Simulation summary

At the PBEsol level, the Al2 C1 N1 Ta4 (11-20) surface (P-3m1) (6.0 Å thick film) shows a surface energy of 2.78 J/m2. According to r2SCAN, a neutral B vacancy (4-fold site) in CeNiB4 (I4/mmm) (24-atom cell) has a mean outward shift of the defect site's first shell of neighbours of 0.045 Å and a largest shift of a host atom of 0.118 Å. At the optPBE-vdW level, Rb substituting for K in K2AuBr4 (P4/mmm) (1 in 8) shows a density of states within about 0.4 eV of the Fermi level of 0.309 states/eV per atom. According to HSE06, the Se1 Te2 Y3 (110) surface (I4/mmm) (5.9 Å thick film) has a density of states within about 0.2 eV of the Fermi level of 0.330 states/eV per atom. At the r2SCAN level, the (010) surface of Ti3In2Se6 (C2/m) (16.0 Å film) shows a density of states within about 0.2 eV of the Fermi level of 0.527 states/eV per atom. According to PBEsol, Sb substituting for Si in EuPt2Si2 (C2/m) (1 in 12) has a density of states within about 0.4 eV of the Fermi level of 1.490 states/eV per atom, a spin polarisation near the Fermi level of 0.66 %, a net spin moment of the cell of 0.138 μB and a largest spin moment on one atom of 6.667 μB. According to r2SCAN+D3(BJ), InAl4GaSe5S (Cm) has a mean distance from Ga to its 4 nearest neighbours of 2.494 Å and a mean distance from Al to its 4 nearest neighbours of 2.458 Å. According to r2SCAN+rVV10, Hf2 Ni1 Si2 (C2/m) has a volume of 15.3 Å³/atom.